Computed values

r2SCAN run on InGaZnO₄:B (R3m) at a doping concentration of 7.7×10²⁰ cm⁻³ (6.25% of In replaced), crystal with Ga and Zn in separate layers, periodic array of neutral dopants, at the undoped r2SCAN lattice, site symmetry 3m, no spin-orbit coupling (remark: not checked against measurements; another form is close in energy, and other methods may prefer it) finished: change in VBM energy due to doping, with the host atom cores as reference = 0.019 eV, Bloch character retained by the valence band edge = 97 %, percentage contribution of boron to the valence band maximum (VBM) = 0.0 %, E_C(doped) − E_C(undoped) with the host cores aligned = -0.003 eV, unfolded spectral weight of the conduction band minimum = 96 %, boron character of the conduction band edge = 0.4 %
TASK on r²SCAN geometries run on rutile GeO2 (P42/mnm) with Zr on 2.08% of the Ge sites (7.5×10²⁰ cm⁻³), periodic array of neutral dopants, at the undoped r2SCAN lattice, no spin-orbit coupling (remark: not checked against measurements) finished: change in VBM energy due to doping, with the host atom cores as reference = -0.005 eV, Bloch character retained by the valence band edge = 99 %, percentage contribution of zirconium to the valence band maximum (VBM) = 0.0 %, E_C(doped) − E_C(undoped) with the host cores aligned = 0.113 eV, unfolded spectral weight of the conduction band minimum = 96 %, zirconium character of the conduction band edge = 0.2 %